We ran r²SCAN+rVV10 on the reaction Si3H8(g) → SiH(SiH3)2* + H* (dissociative adsorption) at the two atoms of one dimer (bare Si and bare Si) on (001)-oriented Si with an otherwise Cl-saturated 2×1 surface reconstruction (2.36 nm² cell) (remark: not checked against measurements) and found that its energy of adsorption of the unreacted species (exothermic taken as negative) is -0.76 eV and its final-state energy referenced to the separated reactants is -2.59 eV. When the reaction O-H* + Hf(OMe)4 → O-Hf(OMe)3* + MeOH (first ligand exchange) on hydroxylated α-cristobalite SiO2(101) with 4.9 single silanols per nm² (1.63 nm² cell) is calculated with HSE06-D3(BJ)//r²SCAN+rVV10 (remark: not checked against measurements), the precursor-state adsorption energy before reaction (negative = bound) is -1.39 eV, the reaction energy from separated reactants to separated products is -1.20 eV, the energy of reaction from isolated reactants to adsorbed products, before any product desorbs is -1.97 eV and the product desorption energy is 0.78 eV. When the reaction PH3(g) → PH2* + H* (dissociative adsorption) at the two atoms of one dimer (bare Si and bare Si) on bare Si0.5Ge0.5(001)-2×1 surface, epitaxially strained to silicon (−2.0%) (2.36 nm² cell) is calculated with r²SCAN+rVV10 (remark: not checked against measurements; one random arrangement of the alloy), the precursor-state adsorption energy before reaction (negative = bound) is -1.38 eV and the product energy referenced to the separated reactants is -2.30 eV.